According to ωB97X-D3(BJ), gaseous Pt(CH3CH(CH3)O)Cl(CO)2 has a dipole moment of 3.74 D.
At the ωB97X-D3(BJ) level, gaseous Rh(CH2CHCH2)(CO)2 shows a dipole moment of 2.03 D.